Simulation summary

OH-terminated α-cristobalite SiO<sub>2</sub>(101) with 4.9 OH nm⁻² as single silanols, reaction O-W(NtBu)2(NMe2)* + H2O2 → O-W(NtBu)2(OOH)* + HNMe2 (co-reactant's ligand exchange; following O-H* + W(NtBu)2(NMe2)2 → O-W(NtBu)2(NMe2)* + HNMe2; the grafted W is bonded to one O of the surface), periodic cell with a 1.63 nm² cross section | rev-vdW-DF2//r2SCAN+rVV10 (remark: r2SCAN+rVV10 missed its lab check on barriers) | reaction barrier with respect to the adsorbed initial state: 0.52 eV | ΔE<sub>TS</sub> (vs. separated reactants): -0.21 eV | E<sub>a</sub>,rev (from adsorbed products): 0.74 eV | overall energy barrier including desorption (largest rise from any state to a subsequent one): 0.96 eV